DFT results

We ran PET-OMAD-S (machine-learned potential) on In₃Ga₃PSb₅ (Pmm2, no. 25) and found that its bulk modulus is 57 GPa.

We ran DFT (r2SCAN) on HfPd2In (P4/mmm) and found that its bulk modulus is 127 GPa.

We ran Stillinger-Weber (force field) on HgCdSSe (P3m1, no. 156) and found that its bulk modulus is 60 GPa.

When Fe₃Se₂ (Cmcm, no. 63) is calculated with PET-OMat-S (machine-learned potential), the bulk modulus is 62 GPa.

We ran SevenNet-l3i5 (machine-learned potential) on Pd₇Cu (I4/mmm, no. 139) and found that its bulk modulus is 158 GPa.

We ran DFT (LDA) on CrFe₂Si₃ (Cmmm, no. 65) (remark: doubtful: it relaxed to a cell whose proportions differ from the given one's by over 8%) and found that its bulk modulus is 213 GPa.

When ZrRuFeGe (F4̄3m, no. 216) is calculated with DFT-PBEsol, the bulk modulus is 216 GPa.

When Ta2Ga (I4/mmm) is calculated with DFT (r2SCAN), the bulk modulus is 186 GPa.

We ran PET-OMat-S (machine-learned potential) on RuCo₂Ni₂ (C2/m, no. 12) and found that its bulk modulus is 170 GPa.

When MgCu5 (P-62m) is calculated with EAM (force field), the bulk modulus is 104 GPa.

We ran PET-OMat-S (machine-learned potential) on Cd₃Zn₃S₂Te₄ (P3m1, no. 156) and found that its bulk modulus is 42 GPa.

When RbKNaSb (P3̄m1, no. 164) is calculated with PET-MAD-S 1.6+D3(BJ) (machine-learned potential), the bulk modulus is 14 GPa.

We ran MACE-MPA-0+D3(BJ) (machine-learned potential) on BiSb3P4S4 (P1) and found that its bulk modulus is 23 GPa.

When ScSeCl (Pmmn, no. 59) is calculated with optPBE-vdW, the bulk modulus is 29 GPa.

When MnTiSb2 (P-3m1) (on the lattice of MnHfSb2) is calculated with hybrid DFT (HSE06), the bulk modulus is 47 GPa.

When BeSiP₂ (Amm2, no. 38) is calculated with PET-OMat-S (machine-learned potential), the bulk modulus is 87 GPa.